At the r2SCAN+rVV10 level, Ba3ScBi3 (P21/c) shows a 5p orbital population per Ba atom (occupied states) of 6.0, a Ba 5p-band center vs. VBM (occupied states) of -13.47 eV, a 3d orbital population per Sc atom (occupied states) of 1.7, a Sc 3d-band center vs. VBM (occupied states) of -0.98 eV, a 6s orbital population per Bi atom (occupied states) of 1.8 and a Bi 6s-band center vs. VBM (occupied states) of -9.54 eV.
According to r²SCAN, TiMo2Si6 (C222, No. 21) has a titanium 3d density of states at the Fermi energy per eV per titanium atom of 1.08, a molybdenum 4d density of states at the Fermi energy per eV per molybdenum atom of 0.61 and a silicon 3p density of states at the Fermi energy per eV per silicon atom of 0.079.
At the r2SCAN+rVV10 level, Ba2CuSnS5 (Cmc21, No. 36) shows a density of states at the Fermi level with spin-orbit coupling of 0.31 per eV per atom.
At the r²SCAN level, CaCuAgSi2 (I-4m2, No. 119) shows a mean ε2 over 800–2500 nm (interband only, no Drude term) of 16.